DFT results

CsRbF2 (P4/mmm, no. 123)
functional: DFT-LDA
me*: 0.44 m_e

GaAl2P2As (Cm, no. 8)
functional: RPBE
me*: 0.28 m_e

GaAl6N7 (R3m, no. 160), +1% (0001) biaxial strain, out-of-plane dimension fixed
functional: DFT (PBEsol)
me*: 0.38 m_e

Cd2SeSO6 (Pm, no. 6)
functional: DFT (PBEsol)
me*: 0.99 m_e

W2SSe3, two-dimensional structure, +3% in-plane uniaxial strain perpendicular to the shortest lattice vector, other dimensions fixed
functional: PW91
me*: 0.31 m_e

ScAsO4 (scandium arsenate) (I-4, no. 82), in the unit cell of ScPO4
functional: r2SCAN meta-GGA
me*: 0.82 m_e

LiBiTeO6 (Imma, no. 74), +1.5% (001) biaxial strain, out-of-plane dimension fixed
functional: r2SCAN meta-GGA
me*: 0.38 m_e

GeSSe (C2), C2 order
functional: DFT (PBE)
me*: 0.61 m_e

GaAl7P8 (R3m, no. 160)
functional: DFT-LDA
me*: 0.33 m_e

NaLi3C2O6 (C2/m, no. 12), under an applied pressure of 12 GPa
functional: PBE+D3
me*: 1.77 m_e

HfSnSi2O8 (P2, no. 3)
functional: r2SCAN meta-GGA
me*: 0.49 m_e

Ga3Al2P5 (Imm2, no. 44)
functional: DFT (PBEsol)
remark: doubtful
me*: 0.35 m_e

Ge3SiO8 (P2/m, no. 10)
functional: optB86b-vdW
me*: 0.31 m_e

PbHgSe2 (P3m1, no. 156)
functional: DFT-LDA
remark: doubtful
me*: 0.28 m_e

Cs2PbMgBr6 (P4/mmm)
functional: DFT (PBE)
remark: doubtful
me*: 0.41 m_e

GaAlB3N5 (R3m, no. 160), +1.5% (11-20) biaxial strain, out-of-plane dimension fixed
functional: DFT (PBEsol)
remark: doubtful
me*: 0.45 m_e

Cd2HgF6 (Immm, no. 71), biaxial ε∥ = +1%, (100) plane
functional: DFT-LDA
me*: 0.34 m_e

RbYCdN2 (P222, no. 16), biaxial ε∥ = +2.4%, (100) plane
functional: DFT (PBEsol)
remark: doubtful: the gap is so narrow that the bands may be inverted
me*: 0.26 m_e

YGa2N3 (Immm, no. 71)
functional: WC
me*: 0.12 m_e

SnGeSeTe (Pm, no. 6), strained +3.6% in shear between [100] and [010]
functional: r²SCAN+rVV10
remark: doubtful: two programs disagree under rev-vdW-DF2
me*: 0.26 m_e

WMoSe2Te2 (P-6m2)
functional: PBE+D3(BJ)
me*: 0.70 m_e

HgZn7Se4S4 (Pm, no. 6)
functional: DFT (PBEsol)
me*: 0.11 m_e

Ga7P4As2Sb (Cm)
functional: PBE+D3(BJ)
me*: 0.07 m_e

Rb2AgInF6 (Fm-3m)
functional: DFT (PBEsol)
me*: 0.45 m_e